DFT results

orthorhombic AuHO₂ (space group Pnma), pressure: 10 GPa; PET-OMat-S (machine-learned potential); enthalpy difference with respect to the Pmn21 structure -101.2 meV per atom